First-principles data

Task: estimate the PBE0-D3(BJ) result for the gas-phase reaction GaMe3(thf) → GaMe3 + THF (thf: tetrahydrofuran) (remark: this method missed its lab check).
Answer: BDE at 298 K 54.8 kJ mol⁻¹ and entropy change of the reaction at 298 K and 1 bar 164 J/(mol K)

Q: What does DFT-r2SCAN give for the metal with the most spin at an O vacancy holding one H (charge 0; with one electron trapped on metals) in amorphous In-Ga-Zn oxide (In:Ga:Zn = 1:1:2) (remark: not checked against measurements; a learned potential made the glass; this method's Ga and In couplings were 30 to 70% too small in two measured radicals; the isotropic part lacks core polarization; such forms are almost never the stable ones; most sites may ionize in a larger cell)?
A: The isotropic ¹¹⁵In hyperfine coupling (mean over 9 sites where that is In) is 3875 MHz, the ¹¹⁵In isotropic hyperfine parameter a_iso (lower end of the range over 9 sites where that metal is In) is 1971 MHz, the isotropic hyperfine coupling constant (hfcc) of indium-115, maximum for the 9 sites in which that atom is indium is 5841 MHz and the scatter (1σ) of the isotropic ¹¹⁵In hyperfine coupling (over 9 sites where that is In) is 1501 MHz.

Task: estimate the RPBE result for TiN in Fm-3m (under a constant hydrostatic tension of 2 GPa, in tension along [111], other stresses relaxed, stress and strain counted from the hydrostatic state).
Answer: true stress in tension at 1% strain 3.99 GPa, true stress in tension at 2.5% strain 9.84 GPa, true stress in tension at 5% strain 19.3 GPa, true stress in tension at 7.5% strain 28.2 GPa, true stress in tension at 10% strain 36.8 GPa and true stress in tension at 12.5% strain 44.9 GPa

Q: What does DLPNO-CCSD(T)/CBS//B3LYP-D4 plus ωB97M-V/SMD solvation with no outer waters give for the aqueous equilibrium [HfF2(OH)4]²⁻ + HF ⇌ [HfF3(OH)3]²⁻ + H2O (remark: not checked against measurements, and ωB97M-V/SMD's mean absolute error on binding constants is 8.1 log units)?
A: The log K at 25 °C is 12.1.

Q: What does r2SCAN+rVV10 give for wurtzite AlN with Be on 8.33% of the cation sites and Zr on 8.33% of the cation sites (stress-free, one quasi-random Al40Be4Zr4N48 cell) (remark: this method missed its lab check)?
A: The basal-plane high-frequency permittivity ε_∞,11, 3 ∥ c is 4.62 and the ε_∞,∥ is 4.88.

Task: estimate the DFT-r2SCAN result for H_i in a-In-Ga-Zn-O (In:Ga:Zn = 3:1:1) (N = 168 atoms, sample 5, E_F − E_CBM = 0, with respect to ½H2) (remark: a learned potential made the glass; not checked against measurements).
Answer: defect formation energy at the lowest-energy site, q = +1 -1.34 eV and formation energy at the energetically preferred site for net charge -1, taking only the hydride form for the -1 state 0.90 eV

Q: What does DFT-PBEsol give for magnesium-doped Hf0.5Zr0.5O2 in the polar Pca2_1 phase, Mg on 6.25% of cation sites with compensating V_O on 3.12% of O sites (film orientation (001), -2% biaxial strain, Hf15Zr15Mg2O62 simulation cell, one quasi-random structure) (remark: not checked against measurements)?
A: The mean static dielectric constant at fixed strain is 24.4, the through-thickness static dielectric constant at fixed strain is 29.1, the average ion-clamped dielectric constant ε_∞ is 5.18, the static k value along the long a-axis at fixed strain is 20.2, the static dielectric constant along b at fixed strain is 24.0 and the static dielectric tensor component ε_33 at fixed strain, with 3 along the polar axis c is 29.1.

Task: estimate the RPBE on rescaled r2SCAN geometries result for an isolated 1.24 nm thick (100) slab of cobalt disilicide (CoSi2) in Fm-3m (9 atomic layers thick, Si-terminated top and bottom, top side covered with 7.1 ordered N adatoms per nm², current in the [001] direction at 300 K) (remark: not checked against measurements).
Answer: width-normalized ballistic conductance at ΔE_F = -0.2 eV 10.6 G₀/nm, width-normalized ballistic conductance at ΔE_F = -0.1 eV 9.85 G₀/nm, width-normalized ballistic conductance at ΔE_F = +0.1 eV 9.11 G₀/nm and width-normalized ballistic conductance at ΔE_F = +0.2 eV 8.58 G₀/nm

Task: estimate the r2SCAN+rVV10 result for a surface Ti atom (bonded to 8 Si, and to S of the adsorbate; level with the adsorbate-free surface's top heavy atom) beside intact adsorbed H2S on bare C54-TiSi2(001) (coverage 0.64 per nm²) (remark: the thin slab distorts; the surface is metastable, as it has a lower form; at best metastable, as a reacted form is lower).
Answer: min. Ti-Si bond distance 2.55 Å, Ti-Si bond length (max) 2.89 Å and length of the Ti-S bond to the adsorbed species 2.61 Å

Q: What does CCSD(T)//ωB97X-D3(BJ) give for the gas-phase dissociative electron attachment e⁻ + SiH(NHtBu) → Si(NHtBu)⁻ + H (remark: not checked against measurements; a ground state's spin is unsure)?
A: The 0 K thermochemical threshold energy is 3.14 eV.

Task: estimate the HSE06 ΔSCF on r2SCAN+rVV10 geometries result for an N atom (bonded to H and 2 C, and to Si of the surface) of intact adsorbed HNMe2 on unpassivated silicon (100) in the p(2×2) tilted-dimer structure (surface concentration Γ = 0.85 nm⁻²) (remark: not checked against measurements).
Answer: core-level N 1s binding-energy shift (relative to N bonded to H and 2 C in gaseous HNMe2) 1.50 eV

Q: What does DFT-r2SCAN give for an O atom (bonded to 2 In, 1 Ga and 1 Zn; 3.03 Å from the defect) at an O vacancy holding two H (charge +2; as one H on metal and a hydroxyl; the missing O was bonded to 1 In, 1 Ga and 2 Zn; nearest metals Zn at 1.7 Å, Ga at 2.0 Å, Zn at 2.1 Å, In at 3.0 Å and Ga at 3.4 Å) in amorphous multicomponent oxide with In, Ga and Zn cations in a mole ratio of 3:1:2 (remark: not checked against measurements; a learned potential made the glass; includes a lasting rearrangement of the glass; without the cell's charged background, about 0.2 eV higher per unit of positive charge; with the core hole its sign may differ)?
A: The ΔE_B(O 1s, initial state) with respect to the pristine-film O average is 0.01 eV and the ΔE_B(O 1s, initial state) with respect to the same site in the defect-free cell is -0.30 eV.

Q: What does DFT-r2SCAN give for an interstitial Li solute atom in organically modified silicate glass (SiCOH) with two methyl groups to every three Si (charge state +1, averaged over the lowest-energy site in each cell) (remark: the glass is a bond-switching model)?
A: The Bader charge of Li is 0.91 e and the total magnetic moment is 0 μ_B.

Task: estimate the HSE06-D3(BJ)//r2SCAN+rVV10 result for the reaction H* + H* → H2(g) (recombinative desorption) at two top atoms that surface each other across a trough (Si-H and Ge-H) on hydrogen-covered silicon (110) surface (slab model with a 1.25 nm² lateral cell) (remark: not checked against measurements).
Answer: ΔE_rxn (separated products) 2.06 eV, reaction energy with products still adsorbed 2.01 eV and ΔE_des of the gaseous product 0.05 eV

Task: estimate the r2SCAN+rVV10 on rescaled rev-vdW-DF2 geometries result for Ta_Si in CoSi(100) (Co/Si-terminated, site depth 3.0 Å) (remark: the same calculation in rev-vdW-DF2 missed its lab check on pure metals; the slab may have a lower magnetic state).
Answer: E_segr from a like site at 4.4 Å depth to this site (negative if exothermic) -0.10 eV

Task: estimate the ωB97M-V/SMD//B3LYP-D4 result for the H3PO4-assisted attack of water on Si(OH)3-OSn(OH)3 (a cluster representing tin silicate) that breaks the Si–O bond in aqueous solution (3 extra explicit H2O, [etchant] = 1 M, associative pathway) (remark: this method missed its lab check; includes the metal's uptake of water; the metal may hold too few waters; forms with a further bridge, which can be much lower, were left out).
Answer: E_elec(RC) rel. to isolated reactants -128.2 kJ mol⁻¹, ΔE_elec of TS1 (Si-O formation) vs. separated reactants -79.4 kJ mol⁻¹, ΔE_elec of the first intermediate (adduct) vs. separated reactants -82.0 kJ mol⁻¹, electronic energy ΔE of the second TS (transfer of H) measured from the separated reactants -69.3 kJ mol⁻¹, E_el(INT2, adduct) − E_el(separated reactants) -77.1 kJ mol⁻¹ and electronic energy of TS3 (H transfer) relative to the separated reactants -69.3 kJ mol⁻¹

Q: What does DFT-r2SCAN give for a neutral Co vacancy in CoAl in Pm-3m (removed Co referred to the pure element) (remark: not checked against measurements; run without spin, though r2SCAN would give the crystal moments)?
A: The formation enthalpy is 1.02 eV.

Task: estimate the r2SCAN + dilute-defect thermodynamics result for interstitial Ni in Al3Ni in Pnma (remark: not checked against measurements).
Answer: effective energy of formation of the defect at low temperature, stoichiometric crystal 1.20 eV

Q: What does DFT-r2SCAN give for an O atom (bonded to 2 In and 1 Ga; 3.48 Å from the defect) at interstitial H (charge -1; as a hydroxyl; nearest metals Zn at 2.2 Å, Ga at 2.5 Å, Ga at 2.7 Å, In at 2.8 Å and Ga at 3.0 Å) in amorphous multicomponent oxide with In, Ga and Zn cations in a mole ratio of 1:3:2 (remark: such values missed their lab check; a learned potential made the glass; it may ionize in a larger cell; metals trap two of the electrons, and in HSE06 such forms are almost never as stable as charge +1; includes a lasting rearrangement of the glass)?
A: The NQCC C_Q for ¹⁷O is 5.25 MHz and the asymmetry η_Q of the quadrupole coupling tensor is 0.31.

Q: What does DFT-PBEsol give for zinc blende GaN doped with 25% Dy on the cation sites (no applied stress, one SQS realization with cell contents Ga36Dy12N48) (remark: not checked against measurements)?
A: The E − E_wz is 67.6 meV per formula unit.

Task: estimate the HISS result for Li on Zn's site next to a vacancy of In in InGaZnO4 in P2/m (with its cations ordered, on the In site with 6 O neighbours at a mean 2.19 Å, net spin 3 μB at charge +1 and 2 μB at charge 0) (remark: the same atoms are lower as another defect).
Answer: mass-weighted displacement ΔQ between charge states +1 and 0 3.28 amu^½ Å and max. atomic displacement, +1/0 0.20 Å

Task: estimate the LAK on r2SCAN geometries result for an In atom (bonded to 6 O; to 5 O without the defect; 3.73 Å from the defect) at an O vacancy (charge 0; the missing O was bonded to 3 In; nearest metals In at 1.7 Å, In at 2.1 Å, In at 2.1 Å, In at 3.1 Å and In at 3.6 Å) in amorphous multicomponent oxide with In, Ga and Zn cations in a mole ratio of 10:1:1 (remark: such values missed their lab check, which had only other elements; a learned potential made the glass).
Answer: QCC C_Q for In-115 254 MHz

Q: What does PBEsol on rescaled r2SCAN geometries give for an unsupported Ø 1.06 nm nanowire with [100] axial orientation, made of moly disilicide (MoSi2) in I4/mmm (Mo7Si14 per period, 21 atoms in total) (remark: not checked against measurements)?
A: The excess energy with respect to bulk at 0 K is 0.846 eV atom⁻¹ and the excess energy normalized by the nominal surface area at 0 K is 2.69 J m⁻².

Q: What does HSE06 (partly with r2SCAN force constants) + T-matrix and Boltzmann transport give for substitutional Nb on the In site (Nb_In) in indium monophosphide (InP) (neutral charge state, spin moment 2 μ_B, defect density 1×10²⁰ cm⁻³) (remark: the same calculation in r2SCAN missed its lab check; leaves out scattering by the defect's spin or reorientation; from a small supercell, whose images affect the defect strongly)?
A: The k_L (T = 200 K) is 63.9 W/(m·K), the k_L (T = 400 K) is 33.4 W/(m·K) and the k_L (T = 600 K) is 21.8 W/(m·K).